| Formula | Space group | System | Method | Remark | Result |
|---|---|---|---|---|---|
| MnAt2 | C2/m | neutral native Mn interstitial (Mn_i), 36-atom cell | r²SCAN+rVV10 | doubtful: the moment doesn't fit the electron count, so bands are partly filled on this k-mesh | net spin moment of the cell 4.287 μB; largest spin moment on one atom 4.621 μB |
| CaIrO3-type MgGeO3 | - | Ru at the Ge position (Ru_Ge), 1 in 6 | r²SCAN+rVV10 | - | net spin moment of the cell 2 μB |
| Hg3Se2Cl2 | I213 | P substituting for Se, 1 in 8 | r2SCAN | - | net spin moment of the cell 0.998 μB; largest spin moment on one atom 0.294 μB |
| ordered Ga0.25Al0.75P0.5As0.5 | Cmm2 | neutral P vacancy (V_P), 32-atom cell | WC | doubtful | net spin moment of the cell 0.323 μB; largest spin moment on one atom 0.043 μB |
| CuZnF5 | C2/c | Cl substituting for F (site 1 of 3), 1 in 20 | r²SCAN+D4 | not the ground state | net spin moment of the cell 8 μB; largest spin moment on one atom 1.235 μB |
| CaPuO4 | R-3m | neutral O vacancy (V_O) (10-fold site), 24-atom cell | PBEsol+U | - | net spin moment of the cell 10 μB; largest spin moment on one atom 3.391 μB |
| Ti3FePd12 | P-6m2 | neutral B interstitial, 48-atom cell | r2SCAN | doubtful | net spin moment of the cell 13.24 μB |
| CsLiSeO4 | F-43m | neutral Se vacancy (V_Se), 56-atom cell | r²SCAN+rVV10 | doubtful: the cell's symmetry or starting geometry may have kept it from a lower structure | net spin moment of the cell 6 μB; largest spin moment on one atom 1.416 μB |
| AsS2 | P21 | Ru at the S position (Ru_S) (site 8 of 8), 1 in 16 | M06-2X | - | net spin moment of the cell 2 μB; largest spin moment on one atom 0.943 μB |
| Ga3Al5As8 | Pm | neutral As vacancy (site 3 of 8), 32-atom cell | rSCAN | - | net spin moment of the cell 0.939 μB; largest spin moment on one atom 0.082 μB |
| CuAu-ordered CuInS2 | P-4m2 | Ge at the In position (Ge_In), 1 in 8 | LDA | doubtful | net spin moment of the cell 0.466 μB; largest spin moment on one atom 0.068 μB |
| Ga5AlAs3Sb3 | Pm | Fe at the Ga position (Fe_Ga) (site 3 of 5), 1 in 10 | PBEsol | doubtful: the moment doesn't fit the electron count, so bands are partly filled on this k-mesh | net spin moment of the cell 3.212 μB; largest spin moment on one atom 2.622 μB |
| MoBr3 | Pmmn | Se at the Br position (Se_Br) (site 1 of 4), 1 in 24 | rVV10 | - | net spin moment of the cell 1 μB; largest spin moment on one atom 1.772 μB |
| zinc-blende CdS | F-43m | Gd substituting for Cd, 1 in 16 | HSE06 | doubtful | net spin moment of the cell 6.25 μB; largest spin moment on one atom 7.018 μB |
| zircon-type GdVO4 | - | Cd at the Gd position (Cd_Gd), 1 in 6 | r2SCAN | - | net spin moment of the cell 34 μB; largest spin moment on one atom 6.876 μB |
| ScIn6GaN8 | C2/m | neutral In vacancy (site 2 of 3), 32-atom cell | PBEsol | - | net spin moment of the cell 2.907 μB; largest spin moment on one atom 0.331 μB |